With r2SCAN+rVV10, we obtain for Sr$_{2}$AgCd(001) surface (Amm2) a CO adsorption energy E$_{ads}$ from the exchange-correlation functional used in this trial of -0.94 eV. With r2SCAN+rVV10, we obtain for Pt$_{3}$Sb$_{4}$Se$_{2}$(0001) surface (P31m) a CO adsorption energy E$_{ads}$ from the exchange-correlation functional used in this trial of -0.34 eV. With r2SCAN+rVV10, we obtain for the (10$\bar{1}$) facet of Br6 Gd1 Rb3 (C2, monoclinic) a CO adsorption energy E$_{ads}$ from the exchange-correlation functional used in this trial of -0.544 eV and a CO bond length after adsorption of 1.123 Å. Calculations on the (11-1) surface of AgMnBr4 (P21/c) with r2SCAN+rVV10 yield a CO adsorption energy E$_{ads}$ from the exchange-correlation functional used in this trial of -0.395 eV and a CO bond length after adsorption of 1.123 Å. With r2SCAN, we obtain for BaHfF$_{6}$ (Cmme) a CO adsorption energy E$_{ads}$ from the exchange-correlation functional used in this trial of -0.239 eV and a CO bond length after adsorption of 1.123 Å. With r2SCAN, we obtain for SnWO$_{4}$(010) surface (Pnna) a CO adsorption energy E$_{ads}$ from the exchange-correlation functional used in this trial of -0.09 eV, a H$_{2}$O adsorption energy E$_{ads}$ from the exchange-correlation functional used in this trial of -0.56 eV and an adsorption energy difference (CO minus H$_{2}$O) with the functional used in the calculation of 0.47 eV.